Calculated properties

r2SCAN meta-GGA predicts that BiMg2VO6 (Cmcm, #63) has an effective mass of electrons of 1.80 m_0.